DFT results

Q: What does DFT (r2SCAN) give for an O atom (bonded to 2 In and 2 Zn at 1.97 to 2.21 Å) in a-InGaZnO₄ at a low density of 5.53 g/cm³ (sample 3, generated by quenching, no defect introduced) (remark: such values missed their lab check; a learned potential made the glass)?
A: The quadrupole coupling C_Q of ¹⁷O is -1.26 MHz and the field-gradient asymmetry η is 0.59.

Task: estimate the LAK on r2SCAN geometries result for an O atom (bonded to 2 In, 1 Ga and 1 Zn; to 1 In, 1 Ga and 1 Zn without the defect; 3.12 Å from the defect) at an O vacancy (charge +2; the missing O was bonded to 2 In and 2 Zn; nearest metals Zn at 1.8 Å, In at 2.3 Å, Zn at 2.9 Å, In at 2.9 Å and Zn at 3.2 Å) in In-Ga-Zn oxide (amorphous, 2:1:2 metal atomic ratio) (remark: such values missed their lab check; a learned potential made the glass).
Answer: quadrupole coupling C_Q of ¹⁷O 2.28 MHz

Task: estimate the LAK on r2SCAN geometries result for an O atom (bonded to 4 In at 2.15 to 2.17 Å) in In₂O₃ (amorphous) (sample 4, generated by quenching, no defect introduced) (remark: such values missed their lab check; a learned potential made the glass).
Answer: quadrupole coupling C_Q of ¹⁷O -1.82 MHz

Task: estimate the LAK on r2SCAN geometries result for an O atom (bonded to 2 Ga and 1 Zn; 3.02 Å from the defect) at an O vacancy holding two H (charge +2; as one H on metal and a hydroxyl; the missing O was bonded to 1 Ga and 3 Zn; nearest metals Ga at 1.7 Å, Zn at 2.1 Å, Zn at 2.2 Å, Zn at 2.7 Å and Ga at 3.0 Å) in In-Ga-Zn oxide (amorphous, 1:3:2 metal atomic ratio) (remark: such values missed their lab check; a learned potential made the glass; includes a lasting rearrangement of the glass).
Answer: quadrupole coupling C_Q of ¹⁷O 5.39 MHz

Task: estimate the DFT (r2SCAN) result for an O atom (bonded to 3 In and 1 Ga; 2.76 Å from the defect) at interstitial H (charge +1; as a hydroxyl; nearest metals In at 2.6 Å, In at 2.8 Å, In at 2.8 Å, In at 3.0 Å and Ga at 3.1 Å) in In-Ga-Zn oxide (amorphous, 2:1:1 metal atomic ratio) (remark: such values missed their lab check; a learned potential made the glass; the sign means little, as η is near 1).
Answer: quadrupole coupling C_Q of ¹⁷O 2.52 MHz and field-gradient asymmetry η 0.97

Task: estimate the DFT (r2SCAN) result for an O atom (bonded to 2 In and 1 Ga; 2.85 Å from the defect) at interstitial H (charge +1; as a hydroxyl; nearest metals In at 2.8 Å, Ga at 2.9 Å, In at 2.9 Å, In at 3.1 Å and In at 3.1 Å) in amorphous In-Ga-O with In:Ga = 3:1 (remark: such values missed their lab check; a learned potential made the glass; includes a lasting rearrangement of the glass).
Answer: quadrupole coupling C_Q of ¹⁷O 5.19 MHz and field-gradient asymmetry η 0.28

Q: What does HSE06 on r2SCAN geometries give for an O atom (bonded to 1 In, 1 Ga and 1 Zn; to 2 In and 1 Ga without the defect; 2.75 Å from the defect) at an O vacancy holding two H (charge +2; as one H on metal and a hydroxyl; the missing O was bonded to 2 In, 1 Ga and 1 Zn; nearest metals Zn at 2.0 Å, Ga at 2.1 Å, In at 2.5 Å, In at 2.9 Å and Ga at 3.2 Å) in In-Ga-Zn oxide (amorphous, 1:2:1 metal atomic ratio) (remark: such values missed their lab check; a learned potential made the glass)?
A: The quadrupole coupling C_Q of ¹⁷O is 3.69 MHz.

Task: estimate the DFT (r2SCAN) result for an O atom (bonded to 1 Ga and 2 Zn; to 1 Ga and 3 Zn without the defect; 2.76 Å from the defect) at interstitial H (charge -1; as a hydroxyl; nearest metals Ga at 2.4 Å, Zn at 2.5 Å, Zn at 2.5 Å, Zn at 2.6 Å and Zn at 3.0 Å) in amorphous Ga-Zn oxide (Ga:Zn = 1:2) (remark: such values missed their lab check; a learned potential made the glass; it may ionize in a larger cell; metals trap two of the electrons, and in HSE06 such forms are almost never as stable as charge +1).
Answer: quadrupole coupling C_Q of ¹⁷O 3.81 MHz and field-gradient asymmetry η 0.25

Q: What does DFT (r2SCAN) give for an O atom (bonded to 2 In, 1 Ga and 1 Zn at 2.00 to 2.35 Å) in In-Ga-Zn oxide (amorphous, 3:2:1 metal atomic ratio) (sample 2, generated by quenching, no defect introduced) (remark: such values missed their lab check; a learned potential made the glass)?
A: The quadrupole coupling C_Q of ¹⁷O is 3.99 MHz and the field-gradient asymmetry η is 0.35.

Q: What does r2SCAN with semicore states give for an O atom (bonded to 2 In and 2 Ga at 1.95 to 2.24 Å) in amorphous In-Ga-O with In:Ga = 1:5 (sample 2, generated by quenching, no defect introduced) (remark: such values missed their lab check; a learned potential made the glass)?
A: The quadrupole coupling C_Q of ¹⁷O is 2.95 MHz.

Task: estimate the LAK on r2SCAN geometries result for an O atom (bonded to 2 In and 1 Zn; 3.07 Å from the defect) at an O vacancy (charge 0; the missing O was bonded to 1 In and 3 Zn; nearest metals In at 1.7 Å, Zn at 2.0 Å, Zn at 2.3 Å, Zn at 2.5 Å and Zn at 3.4 Å) in In-Ga-Zn oxide (amorphous, 3:1:2 metal atomic ratio) (remark: such values missed their lab check; a learned potential made the glass; it may ionize in a larger cell).
Answer: quadrupole coupling C_Q of ¹⁷O 4.79 MHz

Q: What does LAK on r2SCAN geometries give for an O atom (bonded to 1 Ga and 3 Zn; 3.04 Å from the defect) at interstitial H (charge -1; as a hydroxyl; nearest metals Zn at 2.5 Å, Zn at 2.5 Å, Zn at 2.6 Å, Ga at 2.7 Å and In at 2.8 Å) in In-Ga-Zn oxide (amorphous, 1:1:2 metal atomic ratio) (remark: such values missed their lab check; a learned potential made the glass; metals trap two of the electrons, and in HSE06 such forms are almost never as stable as charge +1; includes a lasting rearrangement of the glass)?
A: The quadrupole coupling C_Q of ¹⁷O is -1.60 MHz.

Q: What does DFT (r2SCAN) give for an O atom (bonded to 3 In and 1 Zn; 2.56 Å from the defect) at an O vacancy (charge 0; the missing O was bonded to 4 In; nearest metals In at 1.7 Å, In at 2.2 Å, In at 2.3 Å, In at 2.6 Å and Zn at 3.1 Å) in amorphous In-Zn oxide (In:Zn = 1:1) (remark: such values missed their lab check; a learned potential made the glass; includes a lasting rearrangement of the glass)?
A: The quadrupole coupling C_Q of ¹⁷O is 2.79 MHz and the field-gradient asymmetry η is 0.72.

Task: estimate the LAK on r2SCAN geometries result for an O atom (bonded to 1 In, 1 Ga and 1 Zn; to 1 In, 1 Ga and 2 Zn without the defect; 2.90 Å from the defect) at interstitial H (charge -1; as a hydroxyl; nearest metals Zn at 2.3 Å, Zn at 2.3 Å, Zn at 2.5 Å, In at 2.6 Å and Ga at 2.7 Å) in In-Ga-Zn oxide (amorphous, 5:1:6 metal atomic ratio) (remark: such values missed their lab check; a learned potential made the glass; it may ionize in a larger cell; metals trap two of the electrons, and in HSE06 such forms are almost never as stable as charge +1; includes a lasting rearrangement of the glass).
Answer: quadrupole coupling C_Q of ¹⁷O 4.76 MHz